Computed values

1. Ag2S2O7 (space group P-1): HSE06 hybrid DFT calculated minimum vertical gap between the valence and conduction bands 4.65 eV, calculated energy gap including spin-orbit interaction 4.38 eV
2. C18H10N4 (space group C2/c): HSE06 hybrid DFT calculated minimum vertical gap between the valence and conduction bands 4.05 eV, calculated energy gap including spin-orbit interaction 3.91 eV
3. RbCaCuF6 (space group Imma): HSE06 hybrid DFT calculated minimum vertical gap between the valence and conduction bands 3.60 eV
4. NaTlMgCl6 (space group P-31c): HSE06 hybrid DFT calculated minimum vertical gap between the valence and conduction bands 3.74 eV, calculated energy gap including spin-orbit interaction 3.74 eV, calculated direct gap E_g,dir with spin-orbit coupling included 3.74 eV
5. Cs4CdNi3F12 (space group R-3m): HSE06 hybrid DFT calculated minimum vertical gap between the valence and conduction bands 5.90 eV
6. BaCaFe4O8 (space group P-31m): GW (G0W0@r²SCAN) calculated minimum vertical gap between the valence and conduction bands 4.20 eV, calculated energy gap including spin-orbit interaction 4.18 eV, QP weight at the VBM 0.69, Z(CBM) 0.65
7. Cs4HBrCl2 (space group P2/m): HSE06 hybrid DFT calculated minimum vertical gap between the valence and conduction bands 4.38 eV, calculated energy gap including spin-orbit interaction 4.30 eV
8. CeSe4Cl6 (space group P-1): HSE06 hybrid DFT calculated minimum vertical gap between the valence and conduction bands 2.28 eV, calculated energy gap including spin-orbit interaction 2.07 eV
9. TiSeS (space group P63mc): HSE06 hybrid DFT calculated minimum vertical gap between the valence and conduction bands 0.68 eV, calculated energy gap including spin-orbit interaction 0.13 eV, calculated direct gap E_g,dir with spin-orbit coupling included 0.53 eV
10. Na8Ga2O7 (space group P21/c): HSE06 hybrid DFT calculated minimum vertical gap between the valence and conduction bands 3.98 eV, calculated energy gap including spin-orbit interaction 3.98 eV
11. CsLa2Ag3S5 (space group Cmcm): HSE06 hybrid DFT calculated minimum vertical gap between the valence and conduction bands 2.70 eV, calculated energy gap including spin-orbit interaction 2.69 eV
12. PH4I (space group P4/nmm): HSE06 hybrid DFT calculated minimum vertical gap between the valence and conduction bands 4.91 eV, calculated energy gap including spin-orbit interaction 4.49 eV, calculated direct gap E_g,dir with spin-orbit coupling included 4.62 eV
13. MgCo4O8 (space group R3m): HSE06 hybrid DFT calculated minimum vertical gap between the valence and conduction bands 1.92 eV
14. CdAt2 (space group P-3m1): HSE06 hybrid DFT calculated minimum vertical gap between the valence and conduction bands 2.34 eV, calculated energy gap including spin-orbit interaction 1.22 eV, calculated direct gap E_g,dir with spin-orbit coupling included 1.42 eV
15. SrAmHfTiO6 (space group F-43m): HSE06 hybrid DFT calculated minimum vertical gap between the valence and conduction bands 0.77 eV
16. Na2ThNpN4 (space group P2/m): HSE06 hybrid DFT calculated minimum vertical gap between the valence and conduction bands 1.96 eV
17. La2SbS5Br (space group Pnma): HSE06 hybrid DFT calculated minimum vertical gap between the valence and conduction bands 2.12 eV, calculated energy gap including spin-orbit interaction 2.10 eV, calculated direct gap E_g,dir with spin-orbit coupling included 2.10 eV
18. SrHgRuO5 (space group P63/m): HSE06 hybrid DFT calculated minimum vertical gap between the valence and conduction bands 2.43 eV
19. K3FeAs2O6 (space group P-3m1): HSE06 hybrid DFT calculated minimum vertical gap between the valence and conduction bands 2.60 eV
20. C10H15N3O5 (space group P21): HSE06 hybrid DFT calculated minimum vertical gap between the valence and conduction bands 4.89 eV, calculated energy gap including spin-orbit interaction 4.73 eV
21. K3YV2O8 (space group P-3m1): GW (G0W0@r²SCAN) calculated minimum vertical gap between the valence and conduction bands 6.15 eV, QP weight at the VBM 0.75, Z(CBM) 0.77, calculated energy gap including spin-orbit interaction 6.02 eV, calculated direct gap E_g,dir with spin-orbit coupling included 6.13 eV
22. CsCoPuSe3 (space group Cmcm): HSE06 hybrid DFT calculated minimum vertical gap between the valence and conduction bands 1.42 eV
23. Li4BeN2 (space group R-3m): HSE06 hybrid DFT calculated minimum vertical gap between the valence and conduction bands 3.59 eV, calculated energy gap including spin-orbit interaction 3.03 eV
24. SrLa5F17 (space group P1): HSE06 hybrid DFT calculated minimum vertical gap between the valence and conduction bands 8.88 eV, calculated energy gap including spin-orbit interaction 8.80 eV